Simulation summary

Crystal & Space group & System & Functional & Remark & Surface formation energy [J m-2] & experiment \\
\hline
ScMgTl(151) surface & Cmmm, #65 & - & r2SCAN meta-GGA & - & 0.96 & - \\
Bi$_{2}$OCl$_{2}$F$_{2}$(10$\bar{2}$) surface & P2$_{1}$/m, #11 & - & r2SCAN+rVV10 & - & 0.43 & - \\
β′-CuZn(211) surface & - & - & r2SCAN meta-GGA & perhaps lowered by a distortion & 1.37 & - \\
HfCu$_{2}$Si$_{2}$(112) surface & I4/mmm, #139 & - & r2SCAN meta-GGA & - & 1.28 & - \\
ZrRh & Cmcm & (010) surface & r2SCAN meta-GGA & - & 1.56 & - \\
niobium metal(321) surface & - & - & r2SCAN meta-GGA & - & 2.42 & Nb (Im-3m): mean surface energy = 2.1 J/m² (high temperature, near melting point) \\
MgCu$_{2}$Si$_{2}$(103) surface & I4/mmm, #139 & - & r2SCAN meta-GGA & - & 1.18 & - \\
Cu2InGaTe4 & I-4 & (100) surface & r2SCAN meta-GGA & - & 0.57 & - \\
LaBeB(11$\bar{2}$2) surface & P6$_{3}$/mmc, #194 & - & r2SCAN meta-GGA & - & 0.61 & - \\
ZrMoSi(010) surface & Pnma, #62 & - & r2SCAN meta-GGA & - & 2.61 & - \\
ThOs$_{2}$(111) surface & Fd$\bar{3}$m, #227 & - & r2SCAN meta-GGA & - & 2.08 & - \\
Pd$_{2}$Al$_{2}$Si(11$\bar{2}$0) surface & P$\bar{3}$m1, #164 & - & r2SCAN meta-GGA & - & 1.16 & - \\
ditantalum silicide(110) surface & I4/mcm, #140 & - & r2SCAN meta-GGA & - & 3.06 & - \\
antiperovskite Ca3SnO & Pm-3m & (100) surface & GGA-PBE & - & 0.93 & - \\
pyrochlore yttrium dititanate(100) surface & Fd$\bar{3}$m, #227 & - & r2SCAN meta-GGA & - & 1.76 & - \\
TiNbC$_{2}$(01$\bar{1}$8) surface & R$\bar{3}$m, #166 & - & r2SCAN meta-GGA & - & 1.60 & - \\
Re$_{2}$Al(103) surface & I4/mmm, #139 & - & r2SCAN meta-GGA & - & 2.93 & - \\
Li5Nd4LuSe2S8 & R-3m & (0001) surface & r2SCAN meta-GGA & - & 0.32 & - \\
bismuth chloride oxide(01$\bar{1}$8) surface & R$\bar{3}$m, #166 & - & r2SCAN+rVV10 & - & 0.21 & - \\
hexagonal rhenium diboride(11$\bar{2}$0) surface & - & - & GGA-PBE & - & 3.68 & - \\
YCuSn(10$\bar{1}$2) surface & P6$_{3}$mc, #186 & - & r2SCAN meta-GGA & - & 1.21 & - \\
cubic ReO3 & Pm-3m & (100) surface & GGA-PBE & - & 0.80 & - \\
Heusler YPd$_{2}$Sb(100) surface & - & - & r2SCAN+rVV10 & - & 1.30 & - \\
Mn$_{2}$(CN$_{2}$)N(10$\bar{1}$1) surface & R$\bar{3}$m, #166 & - & r2SCAN meta-GGA & - & 0.97 & - \\